crystal & space group & system & functional & remark & result \\
\hline
BaB2GeO6 & No. 148 & P_O, 1 in every 24 substituted & r2SCAN+rVV10 & - & theoretical largest eigenvalue gap in the neighborhood of the Fermi level 1.885 eV; theoretical energy of the lowest unoccupied state relative to the highest occupied state 1.885 eV \\
CsTiTe2 & No. 15 & - & r2SCAN & - & atomic volume 43 Å^3/atom \\
Nb4VGe3 & No. 140 & - & PET-MAD-S 1.6 (machine-learned potential) & - & single-crystal elastic constant C44 75.98 GPa; Hill-averaged Poisson ratio 0.266; polycrystalline longitudinal sound velocity 6.009 km s⁻¹; shear sound speed (polycrystalline) 3.392 km s⁻¹; Debye temperature derived from elastic moduli 445.4 K \\
Sc2VFeO6 & P21/c & - & optB88-vdW & - & net spin moment 0.3 μB/atom \\
Pt2Cu (001) & No. 139 & 5.6 Å slab & HSE12 & - & N(E) within ~0.2 eV of EF 0.631 states/eV per atom \\
Ca2Ag3In2 (001) & No. 12 & 19.6 Å slab & r2SCAN & - & surface formation energy 0.9 J/m² \\
NiAuIn4 & No. 123 & H_i (q = 0), relative to the pure elements, supercell of 24 atoms & GAM & doubtful: it includes the strain energy of another functional's geometry & formation enthalpy 0.7 eV \\
Sc3AsS2 & C2/m & Ge substituting for As, 1 in 5 & PBEsol & - & N(E) within ~0.4 eV of EF 0.413 states/eV per atom \\